Simulation summary

compound, space group, functional, mean distance from Na to its 2 nearest neighbours [Å], mean distance from Cu to its 2 nearest neighbours [Å]
CuNaP6O16, C2/m, HSE06, 2.142, 1.895